First-principles data

Ru₃CoMo₄W₂ (space group Amm2) by r²SCAN => average distance between Ru and its 14 nearest neighbours 2.862 Å